Computed values

TaNb3P4 [C2], -1.5% biaxial strain in the (001) plane by GGA-PBEsol => strain energy 10.60 meV/atom, mean in-plane stress (negative in compression) -7.566 GPa
PbScY [I4/mmm], -1.5% biaxial strain in the (001) plane by PET-OMAD-S (machine-learned potential) => strain energy 4.381 meV/atom, mean in-plane stress (negative in compression) -1.803 GPa
AlGaCu₂O₄ [P3̄m1], +3.6% biaxial strain in the (10-10) plane, other dimensions held by LDA+U => strain energy 39.48 meV/atom, mean in-plane stress (negative in compression) 15.74 GPa
In₆PAs₄Sb [Pm], +2% biaxial strain in the (001) plane by r²SCAN => strain energy 8.187 meV/atom, mean in-plane stress (negative in compression) 2.189 GPa
Al₁₀CoMo [R3̄], -1.5% uniaxial strain along [1-100], other dimensions held by EAM (force field) (remark: doubtful: it relaxed to a cell whose proportions differ from the given one's by over 8%) => strain energy 1.650 meV/atom, applied uniaxial stress (σ > 0 for tension) -2.193 GPa
Si₃C [P4̄m2], +3.6% biaxial strain in the (001) plane, other dimensions held by Tersoff (force field) => strain energy 35.81 meV/atom, mean in-plane stress (negative in compression) 10.33 GPa
Ga4AlP2As3 [R3m], -0.5% biaxial strain in the (0001) plane by GFN1-xTB (tight binding) => strain energy 0.470 meV/atom, mean in-plane stress (negative in compression) -0.679 GPa
CuNi [C2/m], +1.2% shear strain between [001] and [010] by EAM (force field) => strain energy 0.404 meV/atom, σ_shear 0.939 GPa
GaInAsSb [Pmm2], -1% uniaxial strain along [010] by PET-OMat-S (machine-learned potential) => strain energy 0.676 meV/atom, applied uniaxial stress (σ > 0 for tension) -0.721 GPa
TiZrBa₂O₆ [Amm2], +1.5% biaxial strain in the (001) plane by PET-OMat-S (machine-learned potential) => strain energy 5.531 meV/atom, mean in-plane stress (negative in compression) 3.982 GPa
ordered Ge₀.₁₂₅Si₀.₈₇₅ [R3m], -0.8% biaxial strain in the (0001) plane by Tersoff (force field) => strain energy 1.629 meV/atom, mean in-plane stress (negative in compression) -1.668 GPa
TiSiO₄ (titanium orthosilicate) [F4̄3m], +1.2% shear strain between [110] and [001] by PET-MAD-S 1.6 (machine-learned potential) => strain energy 0.279 meV/atom, σ_shear 0.392 GPa
GaInPAs [Pm], +2.4% biaxial strain in the (100) plane, other dimensions held by GGA-PBEsol => strain energy 11.65 meV/atom, mean in-plane stress (negative in compression) 3.282 GPa
SiO₂ (silica) [P6₃22], +0.75% biaxial strain in the (11-20) plane by r²SCAN => strain energy 1.122 meV/atom, mean in-plane stress (negative in compression) 1.482 GPa
Al₂ScYN₄ [Pmm2], -2.25% biaxial strain in the (100) plane by PET-OMAD-S (machine-learned potential) => strain energy 17.38 meV/atom, mean in-plane stress (negative in compression) -11.80 GPa
SnPb2S3 [I4/mmm], +1.5% uniaxial strain along [001], other dimensions held by SCAN => strain energy 2.417 meV/atom, applied uniaxial stress (σ > 0 for tension) 1.998 GPa
Al₄Ni₃Co [Im3̄m], -0.5% biaxial strain in the (001) plane by SevenNet-0 (machine-learned potential) => strain energy 0.174 meV/atom, mean in-plane stress (negative in compression) -0.463 GPa
ordered Sb₂S₁.₅Te₁.₅ [C2/m], +1% biaxial strain in the (001) plane by LDA => strain energy 1.191 meV/atom, mean in-plane stress (negative in compression) 0.650 GPa
Hg₃SeTe₂ [P3m1], -2.4% uniaxial strain along [0001] by LDA => strain energy 3.308 meV/atom, applied uniaxial stress (σ > 0 for tension) -1.354 GPa
GaInPSb [Pmm2], -1% biaxial strain in the (001) plane by LDA => strain energy 1.552 meV/atom, mean in-plane stress (negative in compression) -0.959 GPa
NaHS (sodium hydrosulfide) [P2₁/m], +1.8% shear strain between [001] and [010] by LDA => strain energy 0.149 meV/atom, σ_shear 0.170 GPa
HfZrNbN3 [P-3m1], -2% uniaxial strain along [11-20] by PET-OMAD-S (machine-learned potential) => strain energy 4.175 meV/atom, applied uniaxial stress (σ > 0 for tension) -6.028 GPa
ZrO2 [P42/nmc], -1.2% biaxial strain in the (001) plane by CHGNet 0.3.0 (machine-learned potential) => strain energy 4.114 meV/atom, mean in-plane stress (negative in compression) -5.018 GPa
ordered Ge₁.₅Si₁.₅N₄ [C2], +1.6% biaxial strain in the (001) plane by GGA-PBEsol => strain energy 7.707 meV/atom, mean in-plane stress (negative in compression) 7.310 GPa